* Mg2 Pb1 Pd3 [C2/m]: PET-OMAD-S (machine-learned potential) shear modulus (Hill average) 25.45 GPa, Young's modulus (Hill average) 70.45 GPa, Poisson's ratio (Hill average) 0.384, longitudinal speed of sound in a polycrystal 3.780 km/s, transverse speed of sound in a polycrystal 1.639 km/s, elastic Debye temperature 215.2 K
* Ag1 Cs4 Li3 Te8 Ti2 [C2]: PET-MAD-S 1.6 (machine-learned potential) shear modulus (Hill average) 7.49 GPa, Young's modulus (Hill average) 19.27 GPa, highest zone-centre vibration of the computed cell 347.4 cm⁻¹, energy of mixing from Cs2Li2TiTe4 and Cs2Ag2TiTe4 in the C222 structure -2.797 meV/atom, Poisson's ratio (Hill average) 0.287, longitudinal speed of sound in a polycrystal 2.362 km/s
* La1 P1 Sc1 [I4/mmm]: PET-OMat-S (machine-learned potential) shear modulus (Hill average) 33.62 GPa, Young's modulus (Hill average) 86.56 GPa, elastic constant C11 109.7 GPa, elastic constant C12 53.43 GPa, elastic constant C13 43.66 GPa, elastic constant C33 110.0 GPa
* Al3 Co1 Ir1 Ni1 [Amm2]: SevenNet-l3i5 (machine-learned potential) shear modulus (Hill average) 58.04 GPa, Young's modulus (Hill average) 158.1 GPa, Poisson's ratio (Hill average) 0.362, longitudinal speed of sound in a polycrystal 5.586 km/s, transverse speed of sound in a polycrystal 2.600 km/s, elastic Debye temperature 374.6 K
* SrLaIn [P63/mmc]: PET-MAD-S 1.6 (machine-learned potential) shear modulus (Hill average) 24.89 GPa, Young's modulus (Hill average) 60.23 GPa, elastic constant C11 74.61 GPa, elastic constant C12 27.48 GPa, elastic constant C13 14.65 GPa, elastic constant C33 55.50 GPa
* Ga1 Mg1 Pd1 [Pnma]: MACE-MPA-0 (machine-learned potential) (remark: doubtful: it relaxed to a cell whose proportions differ from the given one's by over 8%) shear modulus (Hill average) 26.55 GPa, Young's modulus (Hill average) 71.18 GPa, Poisson's ratio (Hill average) 0.340, longitudinal speed of sound in a polycrystal 4.121 km/s, transverse speed of sound in a polycrystal 2.027 km/s, elastic Debye temperature 262.7 K
* As5 Cd4 P3 [P1]: SevenNet-l3i5 (machine-learned potential) shear modulus (Hill average) 13.25 GPa, Young's modulus (Hill average) 36.24 GPa, highest zone-centre vibration of the computed cell 322.8 cm⁻¹, energy of mixing from CdP2 and CdAs2 in the Pna21 structure 20.72 meV/atom, Poisson's ratio (Hill average) 0.367, longitudinal speed of sound in a polycrystal 3.683 km/s
* Cd5 S2 Se2 Te1 [Cm]: Stillinger-Weber (force field) shear modulus (Hill average) 31.29 GPa, Young's modulus (Hill average) 78.58 GPa, Poisson's ratio (Hill average) 0.256, longitudinal speed of sound in a polycrystal 4.172 km/s, transverse speed of sound in a polycrystal 2.390 km/s, elastic Debye temperature 261.4 K
* MgHgZn2Te3Se [P1]: HSE06 hybrid DFT shear modulus (Hill average) 19.28 GPa, Young's modulus (Hill average) 50.66 GPa, energy of mixing from MgHgZn2Te4 and MgHgZn2Se4 in the I-4 structure 8.708 meV/atom, Poisson's ratio (Hill average) 0.314, longitudinal speed of sound in a polycrystal 3.542 km/s, transverse speed of sound in a polycrystal 1.846 km/s
* Ba2 Pd4 Sb3 Sc1 [P-4m2]: PET-OMAD-S (machine-learned potential) shear modulus (Hill average) 24.06 GPa, Young's modulus (Hill average) 65.30 GPa, elastic constant C11 116.6 GPa, elastic constant C12 42.11 GPa, elastic constant C13 65.58 GPa, elastic constant C33 107.7 GPa
* Fe6 In2 Pb1 Sn3 [Imm2]: PET-OMat-S (machine-learned potential) (remark: not the ground state) shear modulus (Hill average) 50.04 GPa, Young's modulus (Hill average) 125.6 GPa, highest zone-centre vibration of the computed cell 239.6 cm⁻¹, energy of mixing from Fe3InSn2 and Fe3InPb2 in the P6/mmm structure 4.312 meV/atom, Poisson's ratio (Hill average) 0.255, longitudinal speed of sound in a polycrystal 4.239 km/s
* Cr5 Nb1 Pd1 Ru1 [Pmm2]: PET-OMat-S (machine-learned potential) shear modulus (Hill average) 73.91 GPa, Young's modulus (Hill average) 193.2 GPa, highest zone-centre vibration of the computed cell 327.9 cm⁻¹, energy of mixing from Cr6RuPd and Nb6RuPd in the Pm-3 structure 58.54 meV/atom, Poisson's ratio (Hill average) 0.307, longitudinal speed of sound in a polycrystal 5.537 km/s
* P2 Ru2 Sc1 [I4/mmm]: PET-OMat-S (machine-learned potential) shear modulus (Hill average) 90.74 GPa, Young's modulus (Hill average) 233.8 GPa, elastic constant C11 327.6 GPa, elastic constant C12 137.0 GPa, elastic constant C13 102.5 GPa, elastic constant C33 318.1 GPa
* Bi2 Mn1 Sc3 Zr3 [P-62m]: MACE-MPA-0 (machine-learned potential) shear modulus (Hill average) 36.96 GPa, Young's modulus (Hill average) 92.84 GPa, elastic constant C11 113.1 GPa, elastic constant C12 43.35 GPa, elastic constant C13 41.82 GPa, elastic constant C33 92.77 GPa
* Bi1 In1 Pd2 Sb1 [C2/m]: PET-OMat-S (machine-learned potential) shear modulus (Hill average) 22.42 GPa, Young's modulus (Hill average) 61.64 GPa, highest zone-centre vibration of the computed cell 172.5 cm⁻¹, Poisson's ratio (Hill average) 0.375, longitudinal speed of sound in a polycrystal 3.453 km/s, transverse speed of sound in a polycrystal 1.545 km/s
* Al2 As2 Ga5 N5 [Cm]: PET-MAD-S 1.6 (machine-learned potential) shear modulus (Hill average) 77.98 GPa, Young's modulus (Hill average) 197.4 GPa, highest zone-centre vibration of the computed cell 685.9 cm⁻¹, Poisson's ratio (Hill average) 0.266, Vickers hardness (empirical estimate) 11.77 GPa, longitudinal speed of sound in a polycrystal 6.729 km/s
* In1 La1 Se1 Te2 Zn1 [Pm]: MACE-MPA-0 (machine-learned potential) shear modulus (Hill average) 10.66 GPa, Young's modulus (Hill average) 26.14 GPa, highest zone-centre vibration of the computed cell 172.0 cm⁻¹, energy of mixing from LaInZnTe3 and LaInZnSe3 in the P21/m structure 8.339 meV/atom, Poisson's ratio (Hill average) 0.226, longitudinal speed of sound in a polycrystal 2.407 km/s
* Al5 As3 Se3 [Pmm2]: DFT (PBEsol) shear modulus (Hill average) 25.94 GPa, Young's modulus (Hill average) 66.02 GPa, Poisson's ratio (Hill average) 0.272, longitudinal speed of sound in a polycrystal 4.689 km/s, transverse speed of sound in a polycrystal 2.623 km/s, elastic Debye temperature 301.9 K
* Hg1 Se2 Zn1 [Cm]: MACE-MPA-0 (machine-learned potential) shear modulus (Hill average) 16.71 GPa, Young's modulus (Hill average) 44.80 GPa, highest zone-centre vibration of the computed cell 191.5 cm⁻¹, energy of mixing from ZnSe and HgSe in the P63mc structure 22.93 meV/atom, Poisson's ratio (Hill average) 0.340, longitudinal speed of sound in a polycrystal 3.263 km/s
* MgPb7Se8 [C2/m]: DFT (PBEsol) shear modulus (Hill average) 28.46 GPa, Young's modulus (Hill average) 72.52 GPa, Poisson's ratio (Hill average) 0.274
* Co5 Ni1 Pd1 Pt5 [Cm]: PET-OMat-S (machine-learned potential) shear modulus (Hill average) 95.25 GPa, Young's modulus (Hill average) 238.5 GPa, highest zone-centre vibration of the computed cell 234.4 cm⁻¹, Poisson's ratio (Hill average) 0.252, longitudinal speed of sound in a polycrystal 4.400 km/s, transverse speed of sound in a polycrystal 2.533 km/s
* As1 S1 Y1 [Pnma]: DFT (PBEsol) shear modulus (Hill average) 62.89 GPa, Young's modulus (Hill average) 153.4 GPa, Poisson's ratio (Hill average) 0.220, longitudinal speed of sound in a polycrystal 5.697 km/s, transverse speed of sound in a polycrystal 3.414 km/s, elastic Debye temperature 413.6 K
* Ba6PtNi [P-31c]: PET-OMat-S (machine-learned potential) shear modulus (Hill average) 7.17 GPa, Young's modulus (Hill average) 18.14 GPa, elastic constant C11 21.71 GPa, elastic constant C12 8.60 GPa, elastic constant C13 7.36 GPa, elastic constant C33 25.64 GPa
* Li4 O8 Se1 Te1 [P2221]: MACE-MPA-0+D3(BJ) (machine-learned potential) shear modulus (Hill average) 42.22 GPa, Young's modulus (Hill average) 108.3 GPa, highest zone-centre vibration of the computed cell 731.1 cm⁻¹, energy of mixing from Li2TeO4 and Li2SeO4 in the P4122 structure 6.442 meV/atom, Poisson's ratio (Hill average) 0.282, longitudinal speed of sound in a polycrystal 5.802 km/s
* Nb2 Ta8 Zr1 [C2/m]: PET-MAD-S 1.6 (machine-learned potential) shear modulus (Hill average) 27.72 GPa, Young's modulus (Hill average) 77.30 GPa, Poisson's ratio (Hill average) 0.394, longitudinal speed of sound in a polycrystal 3.368 km/s, transverse speed of sound in a polycrystal 1.407 km/s, elastic Debye temperature 178.8 K
* Au5 Cu1 Ni3 [Fmm2]: SevenNet-0 (machine-learned potential) (remark: doubtful: it relaxed to a cell whose proportions differ from the given one's by over 8%) shear modulus (Hill average) 20.45 GPa, Young's modulus (Hill average) 58.64 GPa, highest zone-centre vibration of the computed cell 183.4 cm⁻¹, energy of mixing from Au5Cu4 and Au5Ni4 in the I4/mmm structure 4.333 meV/atom, Poisson's ratio (Hill average) 0.434, longitudinal speed of sound in a polycrystal 3.423 km/s
* Ge1 Rh2 Si1 Sr1 [P4/nmm]: DFT (PBEsol) shear modulus (Hill average) 47.14 GPa, Young's modulus (Hill average) 125.9 GPa, elastic constant C11 183.5 GPa, elastic constant C12 109.6 GPa, elastic constant C13 100.3 GPa, elastic constant C33 163.3 GPa
* C4 Hf7 O2 S2 Zr1 [Pm]: SevenNet-l3i5 (machine-learned potential) shear modulus (Hill average) 71.00 GPa, Young's modulus (Hill average) 189.1 GPa, highest zone-centre vibration of the computed cell 619.0 cm⁻¹, energy of mixing from Zr4C2SO and Hf4C2SO in the R-3m structure 0.446 meV/atom, Poisson's ratio (Hill average) 0.332, longitudinal speed of sound in a polycrystal 5.024 km/s
* Ta2WMoP4 [P-6m2]: SevenNet-0 (machine-learned potential) shear modulus (Hill average) 60.87 GPa, Young's modulus (Hill average) 166.1 GPa, elastic constant C11 233.2 GPa, elastic constant C12 146.2 GPa, elastic constant C13 209.8 GPa, elastic constant C33 391.4 GPa
* Ir2 Rh1 Sc4 [R-3m]: PET-OMat-S (machine-learned potential) shear modulus (Hill average) 41.27 GPa, Young's modulus (Hill average) 111.4 GPa, elastic constant C11 179.8 GPa, elastic constant C12 93.60 GPa, elastic constant C13 102.8 GPa, elastic constant C33 158.0 GPa
* CaO2 [Immm]: GAM shear modulus (Hill average) 41.63 GPa, Young's modulus (Hill average) 108.1 GPa, Poisson's ratio (Hill average) 0.298, longitudinal speed of sound in a polycrystal 6.940 km/s, transverse speed of sound in a polycrystal 3.720 km/s, elastic Debye temperature 522.5 K
* Ag5 Ni3 Pt1 [Imm2]: SevenNet-l3i5 (machine-learned potential) shear modulus (Hill average) 32.77 GPa, Young's modulus (Hill average) 90.32 GPa, highest zone-centre vibration of the computed cell 208.9 cm⁻¹, energy of mixing from Ni4Ag5 and Pt4Ag5 in the I4/mmm structure -6.858 meV/atom, Poisson's ratio (Hill average) 0.378, longitudinal speed of sound in a polycrystal 3.929 km/s